Calculated properties

We ran rev-vdW-DF2 on the band of the Ge-Si stretch of SiH bonded to two Cl and Ge (one mode per cell) at the reacting site after the step SiH2Cl2(g) → SiHCl2* + H* (at neighbouring atoms of two dimers in one row (bare Ge and bare Ge)) on clean Si(001)-2×1 (2.4 nm² cell) (remark: not checked against measurements; the product may have lower forms) and found that its integrated IR absorption intensity per cell, polarised along the surface normal is 0.1 km/mol.
We ran r2SCAN+rVV10 on the band of the Zn-O stretch of OH bonded to two Zn (one mode per cell) at the reacting site after the step O-AlCl2* + H2O → O-AlCl(OH)* + HCl (earlier: AlCl3 monomer binds at O-H and loses Cl as HCl) on OH-terminated amorphous InGaZnO$_4$ (6.9 OH nm⁻²) (1.2 nm² cell) (remark: not checked against measurements; one small patch, and a learned potential made the glass; noisy force constants; the product may have lower forms; less sure, as it couples to atoms that were held) and found that its integrated IR absorption intensity per cell, polarised along the surface normal is 1.0 km/mol.
We ran rev-vdW-DF2 on the band of the O-H stretch of hydrogen-bonded OH bonded to Si (the higher in wavenumber of 2 such; one mode per cell) at the reacting site after the step O-Hf(C5H5)(NMe2)2* → O-HfH(C5H5)(NMe2)* + MeN=CH2 (earlier: HfCp(NMe2)3 binds at O-H and loses NMe2 as HNMe2) on α-cristobalite SiO2(101) with 4.9 single silanols per nm² (1.6 nm² cell) (remark: not checked against measurements; the product may have lower forms) and found that its integrated IR absorption intensity per cell, polarised along the surface normal is 240 km/mol.
When the band of the symmetric C-H stretch of CH3 bonded to N (the lower in wavenumber of 2 such; one mode per cell) at the reacting site after the step N-H* + Hf(NMe2)4 → N-Hf(NMe2)3* + HNMe2 on β-Si$_3$N$_4$(10$\bar{1}$0) with NH$_2$ and NH coverages of 4.5 and 4.5 nm⁻² (1.3 nm² cell) is calculated with r2SCAN+rVV10 (remark: not checked against measurements; the product may have lower forms), the integrated IR absorption intensity per cell, polarised along the surface normal is 0.4 km/mol.
When the band of the symmetric Hf-O stretch of OH bonded to two Hf (mixed with the bend of OH bonded to two Hf; one mode per cell) at the reacting site after the step OH* + MeSO3H → O3SMe* + H2O on hydroxylated monoclinic HfO$_2$($\bar{1}$11) with terminal and bridging OH densities of 2.3 and 2.3 nm⁻² respectively (1.3 nm² cell) is calculated with r2SCAN+rVV10 (remark: not checked against measurements; the product may have lower forms; less sure, as it couples to atoms that were held), the integrated IR absorption intensity per cell, polarised along the surface normal is 13 km/mol.